{"compound": "hydroxylated α-quartz SiO2(0001) surface with a geminal silanol density of 9.7 OH/nm²", "system": "etch step (*O)2SiF2 + HF(g) + H2O(g) → (*O)SiF3 + *OH + H2O(g) (HF breaking the Si-O back bond, with H2O as the proton's relay), A = 1.44 nm² per surface cell", "method": "RPBE//r2SCAN+rVV10", "remark": "not checked against measurements; a better way to the gas may need less", "desorption energy of the gaseous reaction product [eV]": 0.13}
{"compound": "an O vacancy in amorphous InGaZnO4 (cooled at 3 K/ps)", "method": "DFT-HSE06", "remark": "a learned potential made the glass; not checked against measurements", "σ of the lowest one-hop vacancy barrier over sites, charge +2 [eV]": 0.40}
{"compound": "bare Ru(0001)", "system": "O atom (in CO; bonded to C) of reacted RuCpEt(CO)2 (split into C8H10ORu (on Ru) and CO (on Ru)), coverage 0.99 per nm²", "method": "PBEsol ΔSCF on r2SCAN+rVV10 geometries", "remark": "not checked against measurements; other products may be lower", "core-level O 1s binding-energy shift (relative to O bonded to C in gaseous RuCpEt(CO)2, after adding the adsorbate-free surface's work function) [eV]": -3.30}
{"compound": "CHCHCCHCH* on Cu(111)", "method": "RPBE//rev-vdW-DF2", "remark": "the same calculation in rev-vdW-DF2 missed its lab check", "formation energy w.r.t. CH4(g) + H2(g) [eV]": 8.94}